Calculated properties

Within HSE06 hybrid DFT, the Ti_Al–Li_Al complex in wurtzite AlN (charge -2, spin 1/2, about Cs symmetry, nucleus: N with 2 Al at 1.82 Å, 1 Ti at 1.86 Å and 1 Li at 2.08 Å, 1.86 Å from the atom with the most spin) is found to have an a_iso(¹⁴N) of -4.17 MHz, a ¹⁴N anisotropic hyperfine constant b (A∥ = a + 2b) of -0.56 MHz, a ¹⁴N nuclear quadrupole coupling constant of -0.90 MHz, an asymmetry of the EFG tensor of 0.19, an integrated spin magnetization in the atom's Voronoi volume of -0.018 electrons and a s-projected spin magnetization within the atom's PAW sphere of -0.002 electrons.